{"formula": "α-calcium hydride", "case": "(010) facet, 3.5 Å film", "xc": "HSE06@PBE", "calculated smallest direct gap [eV]": 5.035}
{"formula": "trigonal Cd₅ZnS₆", "sg": "P3m1, no. 156", "case": "neutral missing S atom (site 3 of 6), 48-atom cell", "xc": "HSE06@PBE", "calculated widest band gap in the vicinity of the Fermi level [eV]": 1.795, "calculated E_gap (HOMO-LUMO) [eV]": 1.795}
{"formula": "InGa5P2As4", "sg": "Pm", "xc": "LDA", "calculated widest band gap in the vicinity of the Fermi level [eV]": 0.511, "calculated E_gap (HOMO-LUMO) [eV]": 0.511}
{"formula": "B1 scandium mononitride", "xc": "PBE0", "calculated smallest direct gap [eV]": 2.704, "lab value": "smallest direct gap 2.1 eV (rock-salt)"}
{"formula": "orthorhombic titanium monosilicide", "sg": "Cmmm, no. 65", "xc": "GGA-PBE", "D(E) averaged from about 0.2 eV below to about 0.2 eV above EF [states/eV per atom]": 0.569, "average Fermi velocity [10⁵ m/s]": 4.151}
{"formula": "rhombohedral ordered PbS₀.₅Se₀.₅", "sg": "R3̄m, no. 166", "case": "(112̄0) facet, 4.3 Å film", "xc": "GGA-PBE", "CBM depth below vacuum [eV]": 3.14}
{"formula": "cubic lanthanum hexaboride", "sg": "Pm3̄m, no. 221", "case": "(110) facet, 8.8 Å film", "xc": "AM05", "remark": "doubtful: it includes the strain energy of another functional's geometry", "γ_surf [J/m^2]": 3.15}
{"formula": "monoclinic YScTa₂O₈", "sg": "P2, no. 3", "xc": "GGA-PBEsol", "atomic volume [A^3/atom]": 12.1}
{"formula": "orthorhombic hafnium orthosilicate", "sg": "Cmmm, no. 65", "case": "(010) facet, 9.8 Å film", "xc": "GGA-PBE", "E_vac − E_VBM [eV]": 6.80}
{"formula": "Mo2CuAl5", "sg": "P4/mmm", "case": "neutral Al vacancy (next to 6 Al, 2 Cu and 4 Mo), 32-atom cell, from the pure elements", "xc": "GGA-PBEsol", "E_form [eV]": 3.09}
{"formula": "Ga3AlP3As", "sg": "R3m", "case": "neutral Ga vacancy (site 2 of 3), 32-atom cell", "xc": "GGA-PBEsol", "mean radial shift ⟨Δr⟩ of the defect's first neighbours (negative if inward) [Å]": -0.238, "max. displacement of host atoms [Å]": 0.267}
{"formula": "monoclinic YSc₂AlN₄", "sg": "P2/m, no. 10", "xc": "r²SCAN", "incompressibility [GPa]": 201}
{"formula": "alpha-tantalum hemicarbide", "case": "(101̄0) facet, 13.5 Å film", "xc": "GGA-PBE", "mean nearest-neighbour (NN) spacing [Å]": 2.168, "extent of the slab's atomic coordinates along the surface normal [Å]": 12.18, "minimum interatomic distance [Å]": 2.106}
{"formula": "trigonal ordered Mo₀.₅W₀.₅Se₂", "sg": "P3̄m1, no. 164", "case": "neutral Se-on-W antisite, 36-atom cell, from the pure elements", "xc": "PBE+D3(BJ)", "E_form [eV]": 4.65}
{"formula": "trigonal CdZn₂O₃", "sg": "P3m1, no. 156", "case": "neutral missing Cd atom (site 2 of 2), 36-atom cell", "xc": "revPBE", "remark": "doubtful: the moment doesn't fit the electron count, so bands are partly filled on this k-mesh", "calculated widest band gap in the vicinity of the Fermi level [eV]": 0.431, "calculated E_gap (HOMO-LUMO) [eV]": 0.000}
{"formula": "scheelite-type PWO", "sg": "I4₁/a, no. 88", "case": "(001) facet, 9.0 Å film", "xc": "rev-vdW-DF2", "remark": "doubtful: it includes the strain energy of another functional's geometry", "γ_surf [J/m^2]": 0.46}
{"formula": "orthorhombic ordered W₀.₅Mo₀.₅O₃", "sg": "Pmc2₁, no. 26", "case": "freestanding sheet, 2 layers", "xc": "r²SCAN+rVV10", "remark": "doubtful", "E_vac − E_VBM [eV]": 9.17}
{"formula": "rhombohedral ordered Mg₀.₅Cd₁.₅PbO₄", "sg": "R3̄m, no. 166", "xc": "LDA", "atomic volume [A^3/atom]": 13.6}
{"formula": "anti-Ruddlesden-Popper Sr₄Sb₂O", "sg": "I4/mmm, no. 139", "xc": "GGA-PBEsol", "unit-cell edge length a [Å]": 4.926, "unit-cell edge length c [Å]": 17.09, "ρ_calc [g cm⁻³]": 4.884, "mean nearest-neighbour (NN) spacing [Å]": 2.823, "minimum interatomic distance [Å]": 2.463}
{"formula": "monoclinic MgGe₃O₄", "sg": "P2₁/m, no. 11", "xc": "SevenNet-l3i5 (machine-learned potential)", "highest Gamma-point phonon wavenumber of the calculated cell [cm⁻¹]": 549.3}
{"formula": "orthorhombic scandium diboride", "sg": "Cmmm, no. 65", "xc": "r²SCAN", "D(E) averaged from about 0.4 eV below to about 0.4 eV above EF [states/eV per atom]": 0.265}
{"formula": "VPtNi", "sg": "Imm2", "xc": "MACE-MPA-0 (machine-learned potential)", "incompressibility [GPa]": 247}
{"formula": "CrSiTe3", "sg": "R-3", "case": "sheet, 2 layers", "xc": "GGA-PBE", "net spin moment [μB/atom]": 0.60}
{"formula": "tetragonal In₂PN", "sg": "P4̄m2, no. 115", "xc": "GGA-PBE", "Debye temperature (elastic) [K]": 309.5}